We ran PBEsol on NaLiFe₂F₆ (space group Amm2, No. 38) (magnetic ordering: ferromagnetic) and found that its largest atomic spin magnetic moment is 3.643 Bohr magnetons.
We ran rev-vdW-DF2 on Ge2BiInTe5 (space group R3m) (at 3 GPa) and found that its average volume per atom is 29 Å³ per atom.
When NaBiZr2O6 (space group R3) (-2% biaxial strain in the (10-10) plane) is calculated with r2SCAN, the elastic strain energy is 7.102 meV atom⁻¹ and the average in-plane stress (σxx + σyy)/2 (tensile > 0) is -4.246 GPa.
When Pb₄SSeTe₂ (space group R3m, No. 160) ((0001) plane strained biaxially by +3%) is calculated with PBEsol (remark: doubtful: the gap is so narrow that the bands may be crossed or inverted), the calculated minimum direct energy gap is 0.352 eV.
We ran MACE-MPA-0 (machine-learned potential) on Ru₂Ni (space group P3̄m1, No. 164) (remark: without LO-TO splitting) and found that its top zone-centre optical mode is 207 cm^-1.
When B₈N₅P₃ (space group P3m1, No. 156) is calculated with r2SCAN+D3(BJ), the lattice parameter a is 2.554 Å, the lattice parameter c is 29.34 Å, the crystallographic density Dx is 2.500 g/cm^3 and the nearest-neighbor distance averaged over all atoms is 1.631 Å.
We ran PBEsol on a sheet of SnGeSe2 and found that its lattice parameter a is 4.069 Å, its b-axis lattice constant is 4.229 Å, its nearest-neighbor distance averaged over all atoms is 2.601 Å, its z_max − z_min of the atomic positions is 2.674 Å, its smallest first-neighbour distance of selenium is 2.519 Å and its longest Se bond length in the first coordination shell is 3.036 Å.
When GeSi₂O₆ (space group C222, No. 21) (uniaxially strained by +2% along [001]) is calculated with PBEsol, the electron effective mass m* is 0.54 m₀.
We ran PET-OMat-S (machine-learned potential) on TaNb₃P₄ (space group C2/m, No. 12) and found that its incompressibility is 166 GPa.
We ran LDA on Ag₅In (space group Pmm2, No. 25) and found that its calculated bandgap energy is 0.0 eV.
We ran PBEsol on CaZn₃O₄ (space group I4̄2m, No. 121) (uniaxially strained by -0.5% along [100]) and found that its average volume per atom is 13 Å³ per atom.
We ran r2SCAN on TaNbAsP (space group Imm2) (remark: doubtful: it includes the strain energy of another functional's geometry) and found that its ΔHf is -0.9 eV atom⁻¹.
We ran LDA on SnWS₄ (space group P2/m, No. 10) (P = 1 GPa) and found that its average volume per atom is 19 Å³ per atom.
When a 2D sheet of HfTe₂ is calculated with PW91, the lowest optical phonon frequency at Γ (imaginary shown as negative) is 87.00 cm^-1.
When B2 CuPd (space group Pm-3m) is calculated with rSCAN (remark: doubtful), the electronic DOS in a window of about ±0.2 eV centered on the Fermi energy is 0.566 states/eV per atom.
We ran r2SCAN+D3(BJ)-ATM on GaBNP (space group P3m1, No. 156) and found that its shear modulus (VRH average) is 129.2 GPa, its E_Hill is 310.7 GPa, its C11 is 373.1 GPa, its C12 is 80.63 GPa and its C13 is 50.00 GPa.